Computed values

Mo₂Nb₄W₃ [P3̄m1], (101̄0) face, 15.6 Å film by HSE06 hybrid DFT => E_vac − EF 3.92 eV
GeSeTe [Pmm2], sheet, 3 layers by DFT-LDA (remark: doubtful) => E_vac − EF 4.50 eV